Computed values

According to r2SCAN meta-GGA, an In atom (bonded to 6 O; 3.95 Å from the defect) at an O vacancy holding one H (charge +1; as H on metal; the missing O was bonded to 2 Ga and 1 Zn; nearest metals Ga at 1.8 Å, Zn at 1.8 Å, Ga at 2.9 Å, Zn at 3.8 Å and Ga at 3.9 Å) in am-InGaZnO4 (remark: such values missed their lab check, which had only other elements; a learned potential made the glass) has a ¹¹⁵In nuclear quadrupole coupling constant (C_Q) of -257 MHz and a ηQ of 0.73. According to transition-state theory on rev-vdW-DF2//r²SCAN+rVV10, the reaction O-H* + Ru(PhEt)(Et-chd) → O-Ru(PhEt)(Et-chd·H)* (Ru(PhEt)(Et-chd) = (1-ethyl-1,4-cyclohexadiene)(ethylbenzene)ruthenium) on SiOCH, modeled as methylated amorphous SiO2 with 2.8 Si-CH3 and 1.4 OH per nm² (1.45 nm² supercell, gas pressure 10 Pa) (remark: this method missed its lab check on sticking probabilities; a lower path may exist; one patch of a glass that a learned potential made; the slab may have a lower form; with estimated vibrations) has a log10 of the rate constant from the adsorbed state in s⁻¹ at 250 °C of -0.4. According to r²SCAN+rVV10, manganese cluster containing 5 atoms, supported on ruthenium(0001) (unreacted on the surface) (remark: this method missed its lab check; the program warned about an electronic state) has an energy of the heaped or upright form less the flat-lying form of 1.61 eV.